Ba<sub>2</sub>LaAu [P4mm, no. 99], Cd<sub>Au</sub> defect, sublattice concentration 1/8 by PBEsol -> density of states within about 0.4 eV of the Fermi level 1.319 states/eV per atom
BaNi<sub>2</sub>SnSb [P4/nmm, no. 129], Mg<sub>Sn</sub> defect, 25% Mg-doped by SCAN+rVV10 -> density of states within about 0.4 eV of the Fermi level 0.729 states/eV per atom